First-principles data

Si: the Si(001) surface with 1 Ge, 4 O and 1 H added, and 1 Si removed, structure 976f8a by PBEsol -> energy relative to the starting structure -4.42 eV